Computed values

Compound  Space group  System  Theory  Result
K2CaC2O6  R-3m, No. 166  +1.5% biaxial strain in the (0001) plane  PBEsol+D3  calculated bandgap energy 4.31 eV
LaFe2AsN  Cmcm, No. 63  -  DFT-PBEsol  distance from arsenic to the furthest atom in its first coordination sphere 2.436 angstrom